1. PbSiO3 in Pm-3m: RPA@r²SCAN formation energy -2.02 eV per atom; vs experiment: PbSiO3 (alamosite, P2/c): formation enthalpy = -1144.9 kJ/mol (298.15 K)
2. MgMoPt6 in P4/mmm: HSE12 density of states within about 0.2 eV of the Fermi energy 0.368 states/eV per atom
3. Sr4Se3S in Pm-3m: PBEsol effective mass of electrons 0.37 m_e
4. TiRu3Al2 in Cmmm: HSE06 formation energy -0.94 eV per atom
5. Ag3Cd2BiO6 in C2/m, -1% biaxial strain parallel to (010): MACE-MPA-0 (machine-learned potential) lowest q = 0 optical phonon frequency ν_opt (minus sign if imaginary) 31.71 cm-1
6. CdZrSeO6 in P312, at the lattice parameters of CdTiSeO6: r2SCAN (remark: without LO-TO splitting) maximum zone-center phonon frequency (no LO-TO splitting) 747 cm-1
7. RuB2 in Pmmn, +1% biaxial strain in the (100) plane: r2SCAN density of states within about 0.2 eV of the Fermi energy 0.185 states/eV per atom, E(ε) − E(0) 3.698 meV atom⁻¹, ⟨σ∥⟩ (tension positive) 6.613 GPa
8. Ta2NbGe6 in C222: PBEsol lowest q = 0 optical phonon frequency ν_opt (minus sign if imaginary) 84.11 cm-1, electron-phonon coupling constant λ 0.571, mean free path le of conduction electrons at 300 K 4.816 nm
9. Pt2CoAl in P4/mmm: HSE12 lowest q = 0 optical phonon frequency ν_opt (minus sign if imaginary) 102.1 cm-1
10. cubic MgO2, uniaxial [001] strain of -1.5%: r2SCAN (remark: without LO-TO splitting) maximum zone-center phonon frequency (no LO-TO splitting) 913 cm-1
11. Cs2RbAuC4N4 in Cc: PBEsol volume per atom 23.9 Å3/atom
12. CrCu3As2 in P-4m2: PET-OMat-S (machine-learned potential) bulk modulus K 105 GPa